DFT results

GaN [P63mc], cleavage through a sheet of Al on Ga sites in the (10-10) plane, wurtzite structure, 1.51 Al per nm² or 1 per 4 primitive cells of the plane, neutral cell, cut between atomic planes 1.84 Å apart, with Ga and N outermost on both sides
functional: PBEsol on rescaled r2SCAN geometries
remark: not checked against measurements
change in relaxed work of separation per Al atom (bulk-to-surface segregation energy, negative if embrittling): -0.08 eV
relative change in relaxed cleavage energy compared with the pristine crystal: -0.5 %
ideal work of separation to form two relaxed surfaces: 3.53 J/m²